Computed values

Task: estimate the PET-MAD-S 1.6 (machine-learned potential) result for InAlB$_{2}$Sb$_{2}$P$_{2}$ [#25] (remark: doubtful: the cell and its end members may not have kept one structure).
Answer: enthalpy of mixing ΔH$_{mix}$ from the Pmm2 end members InAlB$_{2}$P$_{4}$ and InAlB$_{2}$Sb$_{4}$ 51.98 meV atom⁻¹